First-principles data

Calculations on Se substituting for Ru in RuO2 (space group Pa-3) (6.25% Se) with r²SCAN+D3(BJ) yield a density of states within about 0.4 eV of the Fermi level of 0.489 states/eV per atom.
With HISS, we obtain for a neutral Si vacancy (site 1 of 2) in RuCoNi2Si8 (space group I4/mmm) (24-atom cell) a density of states within about 0.4 eV of the Fermi level of 0.234 states/eV per atom.
With GGA-PBEsol, we obtain for a bismuth substitutional on antimony in MgP$_2$Pt$_7$Sb$_2$ (space group C2/m) (1 in 8) (remark: doubtful) a density of states within about 0.4 eV of the Fermi level of 0.389 states/eV per atom.
With GGA-PBEsol, we obtain for Mn4FeNi15 (space group P4/mmm) a density of states within about 0.4 eV of the Fermi level of 1.009 states/eV per atom, a spin polarisation near the Fermi level of 6.02 % and a largest spin moment on one atom of 3.135 μB.